Computed values

karelianite (divanadium trioxide) by AM05 -> theoretical band gap 0.00 eV; vs measured: V2O3 (phase not stated): band gap 0.6 eV (approximate, insulating phase below about 150 K)
monoclinic S$_2$Se$_2$SnTa (Pm), 2D form, 2 layers by PBE+D3(BJ) (remark: doubtful) -> work function Φ 5.29 eV